DFT results

According to hybrid DFT (HSE06), monoclinic Pt5Cd in C2/m, no. 12 has a calculated band gap of 0.0 eV.
According to DFT (r2SCAN), LuNbSe4 in C2/c (remark: doubtful: the gap is so narrow that the bands may be crossed or inverted) has a calculated band gap of 0.0 eV.
At the hybrid DFT (HSE06) level, hexagonal La2PdCuGe2 in P-6m2, no. 187 (at 6 GPa) shows a calculated band gap of 0.0 eV.
At the hybrid DFT (HSE06) level, hexagonal InBiO2 in P63/mmc, no. 194 shows a calculated band gap of 0.0 eV.